DFT results

crystal; space group; system; functional; lattice thermal conductivity κL in the c direction at 300 K from the phonon BTE with the r2SCAN functional [W/m·K]
TaCsO3; P4mm, No. 99; temperature: 300; r²SCAN; 2.03